DFT results

According to PBEsol, a neutral He interstitial in LiTl2FeF6 (space group Fm-3m) (30-atom cell, from the pure elements) has a formation energy of 1.10 eV.